SrCrHO<sub>2</sub> (Ama2) | r2SCAN meta-GGA | volume per atom 11.7 Å3/atom